Calculated properties

* a-SiO2 with 4.1 OH/nm², reaction O-H* + SiMe3Cl → O-SiMe2Cl* + CH4 (first ligand exchange), 1.45 nm² supercell: transition-state theory on r2SCAN+rVV10 (remark: this method missed its lab check on barriers; one patch of a glass that a learned potential made) decadic logarithm of the rate per available site in 1/s, from the gas phase over the barrier, at 1 Torr and 100 °C -15.2, decadic logarithm of the rate per available site in 1/s, from the gas phase over the barrier, at 1 Torr and 200 °C -12.0, decadic logarithm of the rate per available site in 1/s, from the gas phase over the barrier, at 1 Torr and 300 °C -9.8, decadic logarithm of the rate per available site in 1/s, from the gas phase over the barrier, at 1 Torr and 400 °C -8.3, log10 of the rate coefficient in s⁻¹ for crossing the barrier out of the adsorbed state at 100 °C -14.3, log10 of the rate coefficient in s⁻¹ for crossing the barrier out of the adsorbed state at 200 °C -8.8
* Si(111), with one F on each top Si atom, etch step ClF(g) → Cl (on the site's own Si) + F (on the site's own Si), with the surface's Si-Si (the named bond) and Si-F parted (the first reaction of ClF near the Si-Si back bond of (*Si)3SiF), 1.15 nm² cell: transition-state theory on HSE06-D3(BJ)//r2SCAN+rVV10 with a ωB97M-V cluster correction (remark: r2SCAN+rVV10 missed its lab check on barriers; another bond may react more easily) log10 of the rate in s⁻¹ at which a free site reacts over the barrier with the gas at 1 Torr, 25 °C -12.4, log10 of the rate in s⁻¹ at which a free site reacts over the barrier with the gas at 1 Torr, 250 °C -5.7, log10 of the rate in s⁻¹ at which a free site reacts over the barrier with the gas at 1 Torr, 600 °C -2.0